LiLa2HO3 (Immm): theory against experiment

Density: calculated: DFT (PBEsol) 6.561 g/cm³; DFT (r2SCAN) 6.38 g/cm³; r2SCAN+rVV10 6.45 g/cm³; hybrid DFT (HSE06) 6.447 g/cm³ | measured: 6.4 g/cm³ (orthorhombic, approximate value)